Computed values

harmonic transition-state theory on optB88-vdW//rev-vdW-DF2 gives the CH2CCHCCH* + O* → CHCCHCCH* + OH* step on the (110) surface of Mo (remark: the same calculation in rev-vdW-DF2 missed its lab check on barriers) a log10 of the forward rate coefficient in s⁻¹ per surface site at 200 °C, for unit coverages of the reactants of -0.4, a log10 of the forward rate coefficient in s⁻¹ per surface site at 300 °C, for unit coverages of the reactants of 2.0, a log10 of the forward rate coefficient in s⁻¹ per surface site at 400 °C, for unit coverages of the reactants of 3.7 and a log₁₀(k_−1/s⁻¹), reverse step, per site with θ = 1 for each reacting adsorbate, T = 300 °C of 5.8. harmonic transition-state theory on optB88-vdW//rev-vdW-DF2 predicts that the reaction cyclo[CH2CH2CH2CHCH2CH2CHCH]* → cod* + H* on Ru(0001) (cod: 1,5-cyclooctadiene) (remark: the same calculation in rev-vdW-DF2 missed its lab check on barriers) has a lg(k_fwd/s⁻¹) at 200 °C of 7.9, a lg(k_fwd/s⁻¹) at 300 °C of 8.9, a lg(k_fwd/s⁻¹) at 400 °C of 9.5 and a log₁₀(k_−1/s⁻¹), reverse step, per site with θ = 1 for each reacting adsorbate, T = 300 °C of 5.9.